Computed values

[r²SCAN] Y5HfIr6 (space group Cmmm, No. 65), 193Ir Mössbauer spectrum: mean IS (vs. metallic Ir) = 1.31 mm/s